Compound, Case, Functional, Remark, Result
distorted cubic TaN(100) without adsorbates, "surface Ta atom (bonded to 5 N, and to Zn and C of the adsorbate; 0.6 Å below the adsorbate-free surface's top heavy atom; one of 2 alike) beside intact adsorbed ZnEt2, coverage 0.65 per nm²", r2SCAN ΔSCF on r2SCAN+rVV10 geometries, "its lab check passed, but had no case like this; the thin slab distorts; the surface is metastable, as it has a lower form; the slab is probably too thin, so it may be 0.4 eV off", core-level Ta 4f7/2 binding-energy shift (relative to the substrate's own line) -0.16 eV; initial-state part of the Ta 4f7/2 shift (relative to the substrate's own line) -0.25 eV; final-state (screening) part of the Ta 4f7/2 shift (relative to the substrate's own line) 0.09 eV
amorphous Ta2O5 with 4.7 OH per nm², "Ta atom (in Cl4Ta; bonded to 4 Cl, and to O of the surface) of the adsorbed product of the step O-H* + TaCl5 → O-TaCl4* + HCl, coverage 0.79 per nm²", r2SCAN ΔSCF on r2SCAN+rVV10 geometries, "not checked against measurements; one small patch, and a learned potential made the glass; the surface is metastable, as it has a lower form; the product may have lower forms; less sure for a transition metal in a compound", core-level Ta 4f7/2 binding-energy shift (relative to Ta bonded to 5 Cl in gaseous TaCl5) -2.45 eV; initial-state part of the Ta 4f7/2 shift (relative to Ta bonded to 5 Cl in gaseous TaCl5) -1.53 eV; final-state (screening) part of the Ta 4f7/2 shift (relative to Ta bonded to 5 Cl in gaseous TaCl5) -0.92 eV
hydroxylated monoclinic ZrO2(001) surface (7.5 bridging OH/nm²), "Ta atom (in C8H24N4Ta; bonded to 4 N, and to 2 O of the surface) of the adsorbed product of the step O-H* + Ta(NMe2)5 → O-Ta(NMe2)4* + HNMe2, coverage 0.93 per nm²", PBEsol ΔSCF on r2SCAN+rVV10 geometries, not checked against measurements; the product may have lower forms; less sure for a transition metal in a compound, core-level Ta 4f7/2 binding-energy shift (relative to Ta bonded to 5 N in gaseous Ta(NMe2)5) 0.68 eV
surface-hydroxylated anatase TiO2(001) (4.7 OH_t/nm²), "Ta atom (in C8H24N4Ta; bonded to 4 N, and to O of the surface) of the adsorbed product of the step O-H* + Ta(NMe2)5 → O-Ta(NMe2)4* + HNMe2, coverage 0.78 per nm²", r2SCAN ΔSCF on r2SCAN+rVV10 geometries, not checked against measurements; the real surface's full reconstruction is left out; the product may have lower forms; less sure for a transition metal in a compound, core-level Ta 4f7/2 binding-energy shift (relative to Ta bonded to 5 N in gaseous Ta(NMe2)5) 1.08 eV; initial-state part of the Ta 4f7/2 shift (relative to Ta bonded to 5 N in gaseous Ta(NMe2)5) 1.88 eV; final-state (screening) part of the Ta 4f7/2 shift (relative to Ta bonded to 5 N in gaseous Ta(NMe2)5) -0.80 eV
α-cristobalite SiO2(101) with 4.9 F per nm², "Ta atom (bonded to 5 Cl, and to F of the surface) of intact adsorbed TaCl5, coverage 0.61 per nm²", PBEsol ΔSCF on r2SCAN+rVV10 geometries, not checked against measurements; less sure for a transition metal in a compound, core-level Ta 4f7/2 binding-energy shift (relative to Ta bonded to 5 Cl in gaseous TaCl5) -0.58 eV
clean Al(111) surface, "Ta atom (in Cl4Ta; bonded to 4 Cl, and to 4 Al of the surface) of the adsorbed product of the step TaCl5 → TaCl4* + Cl*, coverage 0.91 per nm²", RPBE ΔSCF on r2SCAN+rVV10 geometries, not checked against measurements; the product may have lower forms; less sure for a transition metal in a compound, "core-level Ta 4f7/2 binding-energy shift (relative to Ta bonded to 5 Cl in gaseous TaCl5, after adding the adsorbate-free surface's work function) -5.67 eV"